First-principles data

## Ba₃Cu₆SiGe₂ (C2/m, No. 12)
HSE06 results
calculated bandgap energy: 0.00 eV